Fr<sub>2</sub>NaAsBr<sub>6</sub> (Fm-3m), neutral missing Fr atom, supercell size: 40 atoms, reference: pure elements by LAK (remark: doubtful: it includes the strain energy of another functional's geometry) => formation energy 5.35 eV
La9In3C2 (P-3m1), neutral In-on-La antisite (14-fold site), 28-atom cell, from the pure elements by r2SCAN+SOC (remark: doubtful: it includes the strain energy of another functional's geometry) => formation energy 0.85 eV